DFT results

w-AlN, nearest-neighbor Vac_{N}–Mg_{Al} pair, charge +1, spin 1/2, about Cs symmetry, nucleus: Al with 3 N at 1.83 to 1.85 Å, with the most spin, mean of 2 alike; r²SCAN on HSE06 geometries; quadrupole coupling eQVzz/h of ²⁷Al 21.7 MHz; net spin on the atom (in its Voronoi cell) 0.215 electrons